At the r²SCAN+rVV10 level, the etch step (*Ge)2Ge(OH)2 + H2O(g) + H2O(g) → (*Ge)Ge(OH)3 + *GeH + H2O(g) (H2O breaking the Ge-Ge back bond, with a second H2O as the proton's relay; once the site has reacted with 1 H2O) on Ge(111), with one H on each top Ge atom (1.25 nm² cell) shows a lower bound on the wavenumber of the unstable (imaginary) mode at the TS of 899 cm-1. At the r²SCAN+rVV10 level, the reaction O-AlMeCl* + H → O-AlMe* + HCl (ligand's removal by a hydrogen atom; following O-H* + AlMe2Cl → O-AlMeCl* + CH4; the grafted Al is bonded to one O and one OH of the surface) on α-cristobalite SiO2(101) with 4.9 single silanols per nm² (1.63 nm² cell) (remark: so low a frequency is only rough) shows a lower bound on the magnitude of the unstable-mode frequency at the transition state of 98 cm-1. At the r²SCAN+rVV10 level, the etch step (*Si)2(*SiI)SiI + H2O(g) → (*Si)2(*SiI)Si(OH) + HI(g) (H2O replacing I) on I-terminated Si(100)-(2×1) (one I per dimer atom) (simulation cell of 1.18 nm²) (remark: includes the strain of a crowded layer; so low a frequency is only rough) shows a lower bound on the wavenumber of the unstable (imaginary) mode at the TS of 96 cm-1.